{"compound": "interstitial Ni atom in low-density a-SiO2", "system": "q = 0, mean over supercells", "method": "r2SCAN", "remark": "not checked against measurements; the glass is a bond-switching model", "activation barrier for moving 10 Å from the ground-state site [eV]": 1.37}
{"compound": "an extra Al atom in amorphous Y2Si2O7", "system": "charge +3, mean over cells", "method": "r²SCAN+rVV10 on r²SCAN geometries", "remark": "not checked against measurements; a learned potential made the glass; a lower path may be missing", "activation barrier for moving 10 Å from the ground-state site [eV]": 3.40}
{"compound": "an extra Ti atom in porous organosilicate glass (SiCOH) with two methyl groups to three Si", "system": "charge 0, mean over cells", "method": "HSE06 on r²SCAN geometries", "remark": "not checked against measurements; the glass is a bond-switching model; charge or spin leaves the guest in some cells; a lower path may be missing; a saddle is unconfirmed", "activation barrier for moving 10 Å from the ground-state site [eV]": 2.95}
{"compound": "Rh atom inserted into amorphous MgAl2O4", "system": "q = +1, mean over supercells", "method": "HSE06 on r²SCAN geometries", "remark": "not checked against measurements; a learned potential made the glass; a lower path may be missing", "activation barrier for moving 10 Å from the ground-state site [eV]": 2.16}